We ran r²SCAN on the (10-11) surface of Rh2Mg5 (P6_3/mmc) (terminated by half a plane of Mg over Mg and 2 Rh) and found that its WF is 3.51 eV. When the (010) surface of Bi5InLa2 (Cmmm) (terminated by La over 2 Bi) is calculated with r2SCAN+rVV10, the WF is 3.65 eV. We ran r²SCAN on the (100) surface of cubic Laves phase Al2Sc (terminated by 2 Al over Sc) and found that its WF is 4.32 eV. We ran r²SCAN on the (10-11) surface of Nb3AlC2 (P63/mmc) (ending in Al (out of AlC) over Nb, Nb, C (out of AlC), Nb, C, AlC and Nb) and found that its WF is 4.00 eV. When the (111) surface of AlMn4Zr (F-43m) (terminated by Al over Mn) is calculated with r²SCAN, the WF is 4.47 eV. When the (100) surface of In2Cu2Pd2TiHf (P-4m2) (terminated by HfPdCuIn over TiPdCuIn) is calculated with r²SCAN, the WF is 4.27 eV. When the (001) surface of Ru2GdP2 (I4/mmm) (terminated by P over 2 Ru) is calculated with r²SCAN, the WF is 4.95 eV. We ran r2SCAN+rVV10 on the (001) surface of ThSiTe (I4/mmm) (ending in Te over Th) and found that its WF is 5.09 eV. We ran r²SCAN on the (101) surface of Mo7Nb (P4/mmm) (terminated by 2 Mo over 2 Mo and 2 Mo) and found that its WF is 4.02 eV. When the (10-10) surface of Zr6NiBi2 (P-62m) (ending in Zr over Bi) is calculated with r²SCAN, the WF is 3.88 eV. When the (001) surface of Ti8ON4 (P-4m2) (terminated by Ti2N over Ti) is calculated with r²SCAN, the WF is 3.54 eV. When the (101) surface of VHfSi (P4/nmm) (terminated by V over 2 Si) is calculated with r²SCAN, the WF is 3.98 eV. When the (311) surface of inverse spinel iron(II,III) oxide (terminated by O (out of 4 O) over Fe, 4 O and Fe) is calculated with r²SCAN, the WF is 5.26 eV. As measured, Fe3O4 (magnetite, Fd-3m) has a work function of 5.2 eV (approximate value). We ran r²SCAN on the (100) surface of In2Sc5Te2 (Cmce) (terminated by Te over 2 Sc) and found that its WF is 3.66 eV. When the (001) surface of ZrRhZn (Cmcm) (ending in Zn over ZrRh) is calculated with r²SCAN, the WF is 4.23 eV. When the (001) surface of CaAu2Si2 (I4/mmm) (ending in half a plane of Au over Si) is calculated with r²SCAN, the WF is 4.41 eV. When the (0001) surface of TbPtIn (P-62m) (ending in Tb3Pt over Pt2In3) is calculated with r²SCAN, the WF is 3.03 eV. When the (100) surface of InPd5P (P4/mmm) (terminated by half a plane of Pd2In over Pd3P) is calculated with r²SCAN, the WF is 4.42 eV. When the (100) surface of Pd2Ba3Sb4 (C2/m) (terminated by Sb over Pd) is calculated with r2SCAN+rVV10, the WF is 4.39 eV. We ran r²SCAN on the (100) surface of MgBaGe (P4/nmm) (terminated by half a plane of MgBaGe over MgBaGe) and found that its WF is 2.47 eV. When the (10-10) surface of Nb3MnSe6 (P6_322) (terminated by half a plane of Nb2Se4 over MnNb2Se4) is calculated with r²SCAN, the WF is 4.60 eV. When the (001) surface of Cu4Sc3Ge4 (Immm) (terminated by ScGe2 over Sc) is calculated with r²SCAN, the WF is 4.68 eV. We ran r²SCAN on the (0001) surface of CaZrRuO6 (P-31c) (ending in Ca over 3 O) and found that its WF is 5.58 eV. We ran r²SCAN on the (10-11) surface of Ir2SrP2 (P3_221) (terminated by P over Ir) and found that its WF is 4.12 eV.